Nb-Mn-In compound NbMn4In in F-43m, cubic, neutral V_Nb, 24-atom supercell, elemental reference states by r2SCAN → defect formation energy 2.16 eV
TiFe2Al in P4/mmm, neutral Ti vacancy, 32-atom cell, from the pure elements by r2SCAN (remark: doubtful) → defect formation energy 2.71 eV
Co3Ag2Cu3 in Cm, neutral Cu-on-Co antisite (next to 2 Ag, 4 Co and 6 Cu), 24-atom cell, from the pure elements by PBEsol → defect formation energy -0.32 eV
TiMoSi (titanium molybdenum silicide) in Pnma, orthorhombic, neutral N_i, 24-atom supercell, elemental reference states by SevenNet-0 (machine-learned potential) → defect formation energy -0.84 eV
MnCu2TeO6 in R3, rhombohedral, neutral Mn_Te, 40-atom supercell, elemental reference states by PBEsol (remark: doubtful) → defect formation energy -2.01 eV
Ga6NP3As2 in Pm, monoclinic, neutral P_As (site 2 of 2), 24-atom supercell, elemental reference states by r2SCAN → defect formation energy -0.22 eV
Y-Rh-Ga compound Y2RhGa6 in P-3, trigonal, neutral V_Y, 27-atom supercell, elemental reference states by WC (remark: doubtful: it includes the strain energy of another functional's geometry) → defect formation energy 2.96 eV
SrCuCrS3 (strontium copper chromium sulfide) in P21/m, monoclinic, neutral V_Sr, 24-atom supercell, elemental reference states by PET-OMat-S (machine-learned potential) → defect formation energy 4.12 eV
Cd4Sn5GeO16 in P-1, triclinic, neutral V_O (site 4 of 8), 52-atom supercell, elemental reference states by r2SCAN+rVV10 (remark: doubtful: it includes the strain energy of another functional's geometry) → defect formation energy 3.91 eV
In6N5As in P31m, trigonal, neutral V_In (site 3 of 3), 36-atom supercell, elemental reference states by HSE06 (remark: doubtful: it includes the strain energy of another functional's geometry) → defect formation energy 3.93 eV
Hf2TiSnS8 (hafnium titanium tin sulfide) in P3m1, trigonal, neutral Ti_Hf (site 1 of 2), 36-atom supercell, elemental reference states by TPSS (remark: doubtful: it includes the strain energy of another functional's geometry) → defect formation energy 0.87 eV
Mg-Zr-Cu compound Mg3ZrCu4 in R-3m, rhombohedral, neutral V_Mg (8-fold site), 32-atom supercell, elemental reference states by PBEsol → defect formation energy 2.03 eV
Ca2AgZn4Ge3 (calcium silver zinc germanide) in P-4m2, tetragonal, neutral V_Ge (5-fold site), 30-atom supercell, elemental reference states by r2SCAN+D3(BJ)-ATM → defect formation energy 1.58 eV
Ti-Bi compound Ti7Bi in I4/mmm, tetragonal, neutral Ti_Bi, 32-atom supercell, Bi-rich conditions by OFR2 (remark: doubtful: it includes the strain energy of another functional's geometry) → defect formation energy 0.96 eV
Ta-Fe-Pt compound TaFePt14 in P4/mmm, tetragonal, neutral N_i, 32-atom supercell, elemental reference states by SevenNet-0 (machine-learned potential) → defect formation energy 1.19 eV
PdAgCu4Sn2 in Pm, neutral Pd-on-Ag antisite, 32-atom cell, from the pure elements by HSE06 (remark: doubtful: it includes the strain energy of another functional's geometry) → defect formation energy -1.15 eV
Hf2TaNbO8 in Cmm2, neutral O vacancy (site 4 of 4), 24-atom cell, from the pure elements by HSE06 (remark: doubtful: it includes the strain energy of another functional's geometry) → defect formation energy 4.86 eV
Sr2Pd3AsP2 in Immm, orthorhombic, neutral Sr_Pd (site 1 of 4), 32-atom supercell, elemental reference states by PET-MAD-S 1.6 (machine-learned potential) → defect formation energy 0.82 eV
Cs3Ag3P2 (cesium silver phosphide) in R-3m, rhombohedral, neutral Cs_i, 32-atom supercell, elemental reference states by HSE06 (remark: doubtful: it includes the strain energy of another functional's geometry) → defect formation energy 2.93 eV
Ti-W-Mo-Al compound TiW2Mo4Al in R-3m, rhombohedral, neutral Al_Ti, 32-atom supercell, elemental reference states by SG4 (remark: doubtful: it includes the strain energy of another functional's geometry) → defect formation energy 0.77 eV
K4AgAuP2 (potassium silver gold phosphide) in C2/m, monoclinic, neutral V_K, 32-atom supercell, elemental reference states by PBEsol → defect formation energy 1.37 eV
La-Sc-Pt-Ga compound La2ScPt4Ga3 in P-4m2, tetragonal, neutral Ga_Pt (site 2 of 3), 30-atom supercell, elemental reference states by HSE06 (remark: doubtful: it includes the strain energy of another functional's geometry) → defect formation energy 1.11 eV
Sr-Zn-In-Al compound Sr2Zn3InAl4 in P-4m2, tetragonal, neutral In_Al (site 2 of 3), 30-atom supercell, elemental reference states by HSE06 (remark: doubtful: it includes the strain energy of another functional's geometry) → defect formation energy -0.07 eV
NaLi2AcP2 (sodium lithium actinium phosphide) in P-3m1, trigonal, neutral V_Li, 54-atom supercell, elemental reference states by PBEsol → defect formation energy 1.73 eV
Hf2TaSe3Te3 in P3m1, trigonal, neutral V_Te (site 1 of 3), 36-atom supercell, elemental reference states by HSE06+D3(BJ) (remark: doubtful: it includes the strain energy of another functional's geometry) → defect formation energy 3.66 eV
Sr2SnO4 in Pbam, neutral Sn vacancy, 28-atom cell, from the pure elements by r2SCAN → defect formation energy 10.79 eV
4H-GeC, neutral Cu_i, 32-atom supercell, Ge-rich conditions by PBEsol → defect formation energy 5.44 eV
MnCoB2 in Pmc21, neutral Mn-on-Co antisite, 32-atom cell, from the pure elements by r2SCAN → defect formation energy -0.55 eV
K2SrThSe4 in P2/m, neutral Se vacancy (next to 3 K, 1 Sr and 2 Th), 32-atom cell, from the pure elements by r2SCAN+D3(BJ)-ATM → defect formation energy 5.22 eV
Ba-Zn-Ga compound BaZnGa in P-6m2, hexagonal, neutral Ga_i, 24-atom supercell, elemental reference states by PET-OMat-S (machine-learned potential) → defect formation energy 0.55 eV
InAl7PAs7 in Cm, monoclinic, neutral P_As (site 2 of 5), 32-atom supercell, elemental reference states by HSE06 (remark: doubtful: it includes the strain energy of another functional's geometry) → defect formation energy -0.09 eV
Rb2TeBr4I2 in I4/m, tetragonal, neutral Te_I, 36-atom supercell, elemental reference states by GAM (remark: doubtful: it includes the strain energy of another functional's geometry) → defect formation energy 1.82 eV